Simulation summary

r2SCAN meta-GGA predicts that the (0 0 1) surface plane of MoCo<sub>2</sub>B<sub>4</sub> (molybdenum cobalt boride) (space group Immm) (18.5 Å thick) has an avg. NN distance r<sub>NN</sub> of 1.926 angstrom, a height difference between the highest and lowest nuclei in the film of 16.78 angstrom and a shortest interatomic contact of 1.784 angstrom. DFT (PBE) gives the (10-10) surface plane of intermetallic NiPt (space group R-3m) (3.9 Å thick) an avg. NN distance r<sub>NN</sub> of 2.504 angstrom, a height difference between the highest and lowest nuclei in the film of 2.532 angstrom and a shortest interatomic contact of 2.441 angstrom. PBE+D3(BJ) predicts that a sheet of HfZrSe4 (space group C2/m) (4 layers) has an avg. NN distance r<sub>NN</sub> of 2.672 angstrom, an out-of-plane distance between the outermost atoms of 21.37 angstrom and a mean interlayer d-spacing of 6.061 angstrom. DFT (PBE) predicts that the (0001) surface plane of β-trisilicon tetranitride (7.3 Å thick) has an avg. NN distance r<sub>NN</sub> of 1.693 angstrom, a height difference between the highest and lowest nuclei in the film of 6.445 angstrom and a shortest interatomic contact of 1.618 angstrom. DFT (PBE) predicts that the (1 0 1) surface plane of intermetallic RhCo<sub>2</sub>Pt<sub>3</sub> (space group P4/mmm) (7.9 Å thick) has an avg. NN distance r<sub>NN</sub> of 2.558 angstrom, a height difference between the highest and lowest nuclei in the film of 6.726 angstrom and a shortest interatomic contact of 2.393 angstrom. DFT (PBEsol) gives the (0 1 0) surface plane of ordered In<sub>0.5</sub>Ga<sub>0.5</sub>As (space group Cm) (8.3 Å thick) an avg. NN distance r<sub>NN</sub> of 2.498 angstrom, a height difference between the highest and lowest nuclei in the film of 6.914 angstrom and a shortest interatomic contact of 2.437 angstrom. rev-vdW-DF2 gives a two-dimensional structure of C1 Pb3 Se1 (space group P3m1) (layer number N = 1) an avg. NN distance r<sub>NN</sub> of 2.660 angstrom, an out-of-plane distance between the outermost atoms of 7.103 angstrom and a lattice constant a of 3.784 angstrom. DFT (PBE) predicts that the (11-20) surface plane of C2 Si1 Ti1 (space group P6<sub>3</sub>mc) (4.8 Å thick) has an avg. NN distance r<sub>NN</sub> of 1.873 angstrom, a height difference between the highest and lowest nuclei in the film of 3.308 angstrom and a shortest interatomic contact of 1.792 angstrom. r2SCAN meta-GGA gives a two-dimensional structure of In<sub>10</sub>AlGaTe<sub>12</sub> (indium aluminum gallium telluride) an avg. NN distance r<sub>NN</sub> of 2.764 angstrom, an out-of-plane distance between the outermost atoms of 5.630 angstrom, a lattice constant a of 8.585 angstrom, a lattice parameter b of 11.36 angstrom, an average distance from Ga to its 4 nearest neighbors of 2.693 angstrom and an average distance from Al to its 4 nearest neighbors of 2.682 angstrom. DFT (PBEsol) predicts that the (1 1 0) surface plane of Ti<sub>2</sub>NbN<sub>3</sub> (titanium niobium nitride) (space group I4/mmm) (4.3 Å thick) has an avg. NN distance r<sub>NN</sub> of 2.081 angstrom, a height difference between the highest and lowest nuclei in the film of 2.402 angstrom and a shortest interatomic contact of 2.047 angstrom. DFT (PBEsol) predicts that the (1 1 0) surface plane of CsCl-type caesium iodide (6.4 Å thick) has an avg. NN distance r<sub>NN</sub> of 3.824 angstrom, a height difference between the highest and lowest nuclei in the film of 3.185 angstrom and a shortest interatomic contact of 3.824 angstrom. DFT (PBEsol) predicts that the (0 1 0) surface plane of intermetallic IrCo<sub>2</sub>Al (space group Immm) (4.1 Å thick) has an avg. NN distance r<sub>NN</sub> of 2.418 angstrom, a height difference between the highest and lowest nuclei in the film of 2.686 angstrom and a shortest interatomic contact of 2.324 angstrom. DFT (PBE) gives the (1 0 0) surface plane of intermetallic Sc<sub>2</sub>Ni<sub>2</sub>Sn (space group P4/mbm) (10.7 Å thick) an avg. NN distance r<sub>NN</sub> of 2.597 angstrom, a height difference between the highest and lowest nuclei in the film of 9.157 angstrom and a shortest interatomic contact of 2.481 angstrom. DFT (PBE) gives a (10-10) film of ZnO (about 11 Å thick, with Mn for the outermost Zn) an avg. NN distance r<sub>NN</sub> of 1.965 angstrom, an out-of-plane distance between the outermost atoms of 9.551 angstrom and a d<sub>NN</sub> between a substituted site and the rest of the film of 1.893 angstrom. DFT (PBEsol) gives the (0 1 0) surface plane of ordered MoGe<sub>0.5</sub>Si<sub>1.5</sub> (space group Amm2) (9.1 Å thick) an avg. NN distance r<sub>NN</sub> of 2.543 angstrom, a height difference between the highest and lowest nuclei in the film of 7.161 angstrom and a shortest interatomic contact of 2.500 angstrom. DFT (PBE) gives the (0 0 1) surface plane of Ge1 Si1 Ti1 (space group C2/c) (6.5 Å thick) an avg. NN distance r<sub>NN</sub> of 2.566 angstrom, a height difference between the highest and lowest nuclei in the film of 4.761 angstrom and a shortest interatomic contact of 2.458 angstrom.